Computed values

* Rb2CaCl2I2 in I4/mmm, #139: r2SCAN+D3(BJ) E_form -2.3 eV atom⁻¹